VPd3 (P63/mmc), +0.75% biaxial strain in the (0001) plane / SevenNet-0 (machine-learned potential) / E(ε) − E(0) 1.257 meV atom⁻¹ / average in-plane stress (tensile positive) 1.795 GPa
Ni-In compound NiIn₅ (No. 140), +1.5% (001) biaxial strain, out-of-plane dimension fixed / PET-OMat-S (machine-learned potential) / E(ε) − E(0) 2.898 meV atom⁻¹ / average in-plane stress (tensile positive) 1.279 GPa
Cr6GaGe (Pm-3), +2.4% biaxial strain in the (001) plane / MACE-MPA-0 (machine-learned potential) / E(ε) − E(0) 18.36 meV atom⁻¹ / average in-plane stress (tensile positive) 9.626 GPa
cesium copper zirconium telluride Cs₂Cu₂ZrTe₄ (No. 21), ε_biax = -0.75% in the (001) plane / WC / E(ε) − E(0) 0.664 meV atom⁻¹ / average in-plane stress (tensile positive) -0.451 GPa
Y-Ir-In compound YIr₂In (No. 194), uniaxially strained by +1.5% along [11̄00] / DFT-PBEsol / E(ε) − E(0) 1.207 meV atom⁻¹ / applied uniaxial stress (σ > 0 for tension) 1.365 GPa
Pb₄STe₃ (No. 123), [001] axis strained by +2%, remaining dimensions unchanged / optPBE-vdW / E(ε) − E(0) 4.147 meV atom⁻¹ / applied uniaxial stress (σ > 0 for tension) 1.892 GPa
Mo-Ni compound Mo₂Ni (No. 140), ε_biax = -0.8% in the (001) plane / PET-OMAD-S (machine-learned potential) / E(ε) − E(0) 2.111 meV atom⁻¹ / average in-plane stress (tensile positive) -3.080 GPa
pyrochlore Sn₂Bi₂O₇ (No. 227), ε_biax = -1% in the (110) plane / DFT-PBEsol / E(ε) − E(0) 2.622 meV atom⁻¹ / average in-plane stress (tensile positive) -2.871 GPa